Calculated properties

Compound; Space group; System; Theory; Remark; Result
gaseous Ti(OH); -; name: hydroxotitanium; ωB97X-D3(BJ); a ground state's spin is unsure; zero-point vibrational energy 0.310 eV
gas-phase dissociative ionization e⁻ + PH2(NEtMe) → PH(NEtMe) + H⁺ + 2 e⁻; -; -; B2GP-PLYP-D3(BJ)//ωB97X-D3(BJ); not checked against measurements; thermodynamic threshold (T = 0 K) 16.60 eV
the reaction Ta(CH3)3Cl2* + SiH3* → Ta(CH3)3Cl* + SiH3Cl* on Si-terminated TaSi2(10-12); -; -; r2SCAN+rVV10//rev-vdW-DF2; "the same calculation in rev-vdW-DF2 missed its lab check; further bonds break past the saddle"; activation barrier with respect to the separately adsorbed reactants 1.47 eV
gas-phase dissociative ionization e⁻ + MoCpH → MoCp + H⁺ + 2 e⁻; -; -; ωB97M-V//ωB97X-D3(BJ); "not checked against measurements; a ground state's spin is unsure"; thermodynamic threshold (T = 0 K) 16.57 eV
neutral Ne atom interacting with a neutral Cs atom in vacuum; -; classical trajectories on the repulsive branch of the lowest potential curve found, Cs impinging on stationary Ne, laboratory impact energy; scalar-relativistic r2SCAN; "not checked against measurements; the basis may hold a barely bound electron too tightly"; Sn at 22758 eV 2590 eV Å²
ZrO2; Pca21; interstitial Ru, in the growth that favours it most, with chemical potentials relative to the elements of 0 eV for Ru; r2SCAN with HSE06 band edges; "a lower state may be missing; not checked against measurements"; "E_f(q = +3, EF = E_VBM) -3.30 eV; E_f(q = +2, EF = E_VBM) -1.42 eV; E_f(q = +1, EF = E_VBM) 2.04 eV; E_f(q = 0, EF = E_VBM) 5.40 eV; E_f(q = -1, EF = E_VBM) 9.95 eV; E_f(q = -2, EF = E_VBM) 14.29 eV"
OH-terminated amorphous SiO₂ (4.1 OH nm⁻²); -; "reaction O-H* + Ru(dmbd)(CO)3 → O-Ru(CO)3(dmbd·H)* (Ru(dmbd)(CO)3 = tricarbonyl(2,3-dimethylbutadiene)ruthenium) at a full inhibitor layer of trimethoxy(propyl)silane (bound by Si(nPr)(OMe)3 + H* → SiC5H13O2* + CH4O; 2.8 per nm²), at a gas pressure of 10 Pa, in a 1.45 nm² simulation cell"; transition-state theory on rev-vdW-DF2//r2SCAN+rVV10; "not checked against measurements; from a constrained structure, not a true saddle; one patch of a glass that a learned potential made; the slab has a lower form; with estimated vibrations"; base-10 logarithm of the unimolecular rate constant from the adsorbed state in s⁻¹ at 250 °C -43.4
amorphous InGaZnO₄ cooled from the melt at 3 K/ps; -; "O atom (bonded to 2 In, 1 Ga and 1 Zn; 1.67 Å from the defect) at interstitial H (charge -1; as a hydroxyl; nearest metals Zn at 2.4 Å, Ga at 2.5 Å, In at 2.6 Å, In at 2.7 Å and Zn at 3.0 Å)"; DFT-r2SCAN; "such values missed their lab check; a learned potential made the glass; it may ionize in a larger cell; metals trap two of the electrons, and in HSE06 such forms are almost never as stable as charge +1; includes a lasting rearrangement of the glass"; "¹⁷O quadrupole coupling C_Q (eQV_zz/h) 2.27 MHz; electric field gradient asymmetry parameter 0.10"
gas-phase reaction Si(CH3)3(N(CH3)2) + HOSiH2OSiH2OH → Si(CH3)3(OSiH2OSiH2OH) + HN(CH3)2; -; "path: proton relay through the neighboring OH; second reactant: a molecular model of a pair of neighbouring silanols; surface modeled: silica"; ωB97M-V on a saddle from the learned potential OrbMol-v2; "not checked against measurements; DFT didn't confirm this saddle; the direct proton transfer may be lower"; electronic energy of the singlet transition state relative to the separated reactants 21.0 kJ mol⁻¹
electron ionization of gaseous VF with loss of a neutral fluorine atom to leave V⁺ + 2e⁻; -; -; ωB97M-V//ωB97X-D3(BJ); not checked against measurements; thermodynamic threshold (T = 0 K) 12.18 eV
gas-phase dissociative ionization e⁻ + Si(NMe2)3 → Si(NMe2)2⁺ + NMe2 + 2 e⁻; -; -; PBE0-D3(BJ)//ωB97X-D3(BJ); not checked against measurements; thermodynamic threshold (T = 0 K) 9.38 eV
B-Ta₂O₅; -; Sn incorporated on the Ta sublattice (SnTa); DFT-r2SCAN; this charge state isn't settled; "minimum Sn–O interatomic distance in charge state +1 1.94 Å; Δr(Sn) from the lattice site, q = +1 0.23 Å"
bare W(110) versus amorphous Si₃N₄ with 4.3 NH₂ and 4.3 NH per nm²; -; "initial uptake of Mo(CO)6 after the inhibitor trimethylamine (100 Pa; a layer with a one-molecule gap in each cell wherever it stays), p_precursor = 10 Pa"; transition-state theory on rev-vdW-DF2//r2SCAN+rVV10 (no better than guessing on published processes); "this method missed its lab check on sticking probabilities; first steps on ideal surfaces, not a film's selectivity; one patch of a glass that a learned potential made; the slab has a lower form; this approach missed its lab check on selectivity; uptake on W(110) may be too high"; "decadic logarithm of the uptake rate ratio r(W(110))/r(Si₃N₄) at 150 °C 13.2; decadic logarithm of the uptake rate ratio r(W(110))/r(Si₃N₄) at 250 °C 11.5; decadic logarithm of the uptake rate ratio r(W(110))/r(Si₃N₄) at 350 °C 10.3"
silicon-doped ZrO₂, monoclinic P21/c polymorph, 6.25% cation-site doping; -; coherent with the (111) plane of the polar phase at +2% biaxial strain, in its own most stable orientation, one SQS supercell (Zr₃₀Si₂O₆₄); r2SCAN+rVV10; -; "mean Born effective charge on Si atoms 4.17 e; mean Born effective charge on Zr atoms 5.29 e; mean Born effective charge on O atoms -2.61 e"
cleavage of the La(CF₃)–CF₃ bond in gas-phase La(CF₃)₂; -; -; B2GP-PLYP-D3(BJ)//ωB97X-D3(BJ); "not checked against measurements; the neutral has a lower form"; energy required to break the bond at T = 0 K 3.34 eV
TiO₂:Zr (rutile, 1 Zr_Ti in 8 f.u.); -; (110) film at -2% biaxial strain, space group Imm2, the ideal rutile cell's axes a ≤ b; DFT (LDA); "the same calculation in r2SCAN+rVV10 missed its lab check; for one orientation of the dopants; the cell is polar, so this may be a frozen ferroelectric's response; r2SCAN+rVV10 missed a lab check of how strain shifts anatase's soft mode; undoped rutile TiO2 comes out much too soft"; "frequency of the soft mode polarized along a 152 cm^-1; frequency of the soft mode polarized along b 152 cm^-1; c-axis soft-mode frequency 220 cm^-1; fraction of the a-axis ionic permittivity due to the soft mode 0.55; relative contribution of the soft mode to the lattice dielectric constant along b 0.55; soft-mode fraction of the ionic dielectric constant along c 0.75"